(11-20)-oriented TiSi3C4 surface [P3m1, #156], slab thickness = 7.8 Å / TPSS / E_vac − E_CBM 3.76 eV